First-principles data

According to RPBE, the Mo monomer on Cu(100) with a quarter of the first-layer atoms replaced by Pd (remark: not checked against measurements; the added element's arrangement is assumed) has a hopping diffusion barrier E_hop along the lowest-barrier direction of 0.465 eV and a surface exchange barrier of 0.584 eV.
According to RPBE, the Cu monomer on Mo(110) with a quarter of the first-layer atoms replaced by Mg (remark: not checked against measurements; the added element's arrangement is assumed) has a hopping diffusion barrier E_hop along the lowest-barrier direction of 0.584 eV.
At the rev-vdW-DF2 level, a lone cobalt adatom on monolayer MoTe2 (remark: the same calculation in r2SCAN+rVV10 missed its lab check on barriers; the adatom is metastable, as it's lower once it enters or rearranges the surface; assumes that the spin changes freely along the path) shows a hopping diffusion barrier E_hop along the lowest-barrier direction of 1.103 eV.
According to r²SCAN+rVV10, a lone niobium adatom on monolayer MoS2 (remark: this method missed its lab check on barriers) has a hopping diffusion barrier E_hop along the lowest-barrier direction of 0.686 eV.
At the rev-vdW-DF2 level, a single Co adatom on bare α-quartz SiO2(0001), closed by siloxane bridges (remark: the same calculation in r2SCAN+rVV10 missed its lab check on barriers; the search for paths was incomplete; a saddle lies slightly off the traced path; the saddle is unconfirmed) shows a hopping diffusion barrier E_hop along the lowest-barrier direction of 0.073 eV.
According to r²SCAN+rVV10, a single Cu adatom on Ir(111) with a quarter monolayer of C (remark: not checked against measurements; the added element's arrangement is assumed) has a hopping diffusion barrier E_hop along the lowest-barrier direction of 0.820 eV.
At the RPBE level, a single Co adatom on Co(0001) with 25% of the surface-layer atoms replaced by Ag (remark: not checked against measurements; the added element's arrangement is assumed) shows a hopping diffusion barrier E_hop along the lowest-barrier direction of 0.926 eV and a surface exchange barrier of 1.243 eV.
According to GGA-PBEsol, the Ru monomer on Ta(110) with a quarter of the first-layer atoms replaced by Ti (remark: not checked against measurements; the added element's arrangement is assumed) has a hopping diffusion barrier E_hop along the lowest-barrier direction of 0.741 eV.
At the r²SCAN+rVV10 level, a single Cu adatom on one layer of pseudomorphic Ir on Ru(0001) (remark: not checked against measurements; the added element's arrangement is assumed) shows a hopping diffusion barrier E_hop along the lowest-barrier direction of 0.135 eV.
According to RPBE, a single W adatom on a 2-ML pseudomorphic Mo film on W(110) (remark: not checked against measurements; the added element's arrangement is assumed) has a hopping diffusion barrier E_hop along the lowest-barrier direction of 0.710 eV.
According to r²SCAN+rVV10, a homoepitaxial Ag adatom on Ag(111) under 3% biaxial tensile strain (remark: not checked against measurements) has a hopping diffusion barrier E_hop along the lowest-barrier direction of 0.067 eV.
At the r²SCAN+rVV10 level, a single Mo atom adsorbed on clean TiN(100) (remark: this method missed its lab check on barriers; the program warned about an electronic state; functionals disagree on its spin) shows a hopping diffusion barrier E_hop along the lowest-barrier direction of 0.405 eV.
According to r²SCAN+rVV10, an isolated Ru adatom on clean Ta-terminated θ-TaN(0001) (remark: this method missed its lab check on barriers; the program warned about an electronic state; the slab's magnetism may be an artefact) has a hopping diffusion barrier E_hop along the lowest-barrier direction of 0.378 eV.
At the rev-vdW-DF2 level, a single Cu adatom on graphene under 3% of biaxial tension (remark: the same calculation in r2SCAN+rVV10 missed its lab check on barriers) shows a hopping diffusion barrier E_hop along the lowest-barrier direction of 0.003 eV.
At the rev-vdW-DF2 level, a single Ga adatom on bare Si(100), with buckled dimers (p(2×2)) (remark: the same calculation in r2SCAN+rVV10 missed its lab check on barriers; a lower route may have been missed) shows a hopping diffusion barrier E_hop along the lowest-barrier direction of 0.405 eV and an E_a for hopping along the second-fastest diffusion direction of 0.430 eV.
At the rev-vdW-DF2 level, a single Ni adatom on monolayer WSe2 (remark: the same calculation in r2SCAN+rVV10 missed its lab check on barriers) shows a hopping diffusion barrier E_hop along the lowest-barrier direction of 0.951 eV.
At the rev-vdW-DF2 level, a single W atom adsorbed on clean MgO(100) (remark: the same calculation in r2SCAN+rVV10 missed its lab check on barriers; assumes that the spin changes freely along the path) shows a hopping diffusion barrier E_hop along the lowest-barrier direction of 1.091 eV.
According to rev-vdW-DF2, an adsorbed Mn monomer on the clean (0001) surface of beta-Si3N4 (remark: the same calculation in r2SCAN+rVV10 missed its lab check on barriers; the surface is metastable, as it has a lower form) has a hopping diffusion barrier E_hop along the lowest-barrier direction of 1.347 eV.
According to r²SCAN+rVV10, a single Rh adatom on Rh(111) with 25% of the surface-layer atoms replaced by Cu (remark: not checked against measurements; the slab's magnetism may be an artefact; the added element's arrangement is assumed) has a hopping diffusion barrier E_hop along the lowest-barrier direction of 0.179 eV.